First-principles data

CaGeTe2 [P4/mmm] by HSE06 => energy per atom referenced to the R-3m atomic arrangement -15.27 meV/atom